Simulation summary

Within LDA, a (100)-oriented tetragonal Nb2Ni surface (space group I4/mcm, no. 140) (6.2 Å film) is found to have a WF of 3.85 eV.
The (110) surface of NiAl5 (space group P4/mmm) (9.9 Å film) was studied in r²SCAN, where its WF equals 4.39 eV.
Within HSE06, a (100)-oriented tetragonal MoPd7 surface (space group I4/mmm, no. 139) (3.9 Å film) (remark: doubtful) is found to have a WF of 4.93 eV.
a (100)-oriented tetragonal RhCu3 surface (space group I4/mmm, no. 139) (5.5 Å film) was studied in r2SCAN+SOC, where its WF equals 4.77 eV.
Within PBEsol, a (100)-oriented β-TiCu3 surface (6.4 Å film) is found to have a WF of 4.60 eV.
Within PBEsol, a (001)-oriented orthorhombic HfB surface (space group Cmcm, no. 63) (8.0 Å film) is found to have a WF of 3.42 eV.
Within r2SCAN+SOC, a (111)-oriented cubic RhSn2 surface (space group Fm-3m, no. 225) (10.9 Å film) is found to have a WF of 4.53 eV.
Within PBEsol, a (101)-oriented tetragonal MoPt5Cu4 surface (space group P4/mmm, no. 123) (5.4 Å film) is found to have a WF of 5.13 eV.
The (100) surface of CaMgPt2Al (space group I-4m2) (12.3 Å film) was studied in v2-sregTM, where its WF equals 3.72 eV.
Within rev-vdW-DF2, a (100)-oriented tetragonal LaPt2ZnSi surface (space group P4/nmm, no. 129) (6.3 Å film) is found to have a WF of 3.93 eV.
A (10-10) thin film of Mg5Bi (about 8 Å thick ({11-20} on the underlying hexagonal axes), with In for the outermost Mg) was studied in HSE06, where its WF equals 3.82 eV.
A (010) thin film of MgCoGa2 (about 7 Å thick (on the ordered crystal's own axes), with Al for the outermost Ga) was studied in PBEsol, where its WF equals 4.37 eV.
Within PBEsol, the (101) surface of Hf3Ge2 (space group P4/mbm) (9.7 Å film) is found to have a WF of 3.80 eV.
Within HSE06, a (100)-oriented orthorhombic Au2Ag surface (space group Cmcm, no. 63) (6.1 Å film) is found to have a WF of 4.63 eV.
In experiments on YSi2 (phase not stated), the work function is 3.48 eV (thermionic emission). Within HISS, the (10-11) surface of YSi2 (space group P6/mmm) (7.8 Å film) (remark: doubtful) is found to have a WF of 4.06 eV.
Within PBEsol, the (11-20) surface of Ta3AsP2 (space group P-6m2) (6.6 Å film) (remark: doubtful) is found to have a WF of 4.51 eV.